Calculated properties

When trigonal MoWB [P3m1, no. 156] (in the unit cell of WMoC) is calculated with PW91, the density of states N(E) averaged over approximately EF ± 0.2 eV is 0.386 states/eV per atom and the ⟨vF⟩ is 5.919 10⁵ m/s.
We ran PET-MAD-S 1.6+D3(BJ) (machine-learned potential) on cubic Ca3PCl3 (biaxial ε∥ = +3%, (001) plane) and found that its average lattice thermal conductivity at 300 K is 3.451 W/mK, its basal-plane (⊥ c) lattice thermal conductivity at T = 300 K is 3.019 W/mK, its c-axis lattice thermal conductivity at 300 K is 4.315 W/mK and its isotropic average of the lattice thermal conductivity tensor at 300 K in the absence of isotopic disorder is 3.497 W/mK.
We ran GW (G0W0@PBEsol) on antifluorite Na2Se [Fm-3m] and found that its computed minimum vertical band gap is 3.635 eV.
When tetragonal ordered In0.5Al0.5P [P-4m2, no. 115] is calculated with PET-OMAD-S (machine-learned potential), the average lattice thermal conductivity at 300 K is 23.32 W/mK, the basal-plane (⊥ c) lattice thermal conductivity at T = 300 K is 27.37 W/mK, the c-axis lattice thermal conductivity at 300 K is 15.23 W/mK and the isotropic average of the lattice thermal conductivity tensor at 300 K in the absence of isotopic disorder is 23.38 W/mK.